Computed values

Within HSE06 on r²SCAN geometries, an O atom (bonded to 3 Ga and 1 Zn; 3.32 Å from the defect) at interstitial H (charge -1; as a hydroxyl; nearest metals Ga at 2.4 Å, Zn at 2.5 Å, Zn at 2.5 Å, Ga at 2.6 Å and Ga at 2.7 Å) in Ga-Zn-O in the amorphous phase (Ga:Zn at. ratio 5:1) (remark: such values missed their lab check; a learned potential made the glass; metals trap two of the electrons; includes a lasting rearrangement of the glass) is found to have a quadrupole coupling C_Q of ¹⁷O of -3.78 MHz.

W_3/hydroxylated α-Al₂O₃(0001) with 15.3 μ-OH per nm² (lowest total energy among the structures sampled, no cluster-surface reaction) was studied in rev-vdW-DF2 (remark: the same calculation in r2SCAN+rVV10 missed its lab check; the intact adatom is only metastable; rests on an intact structure that is metastable against reacting with the surface), where its binding energy per atom against isolated adatoms (positive if bound) equals 3.05 eV.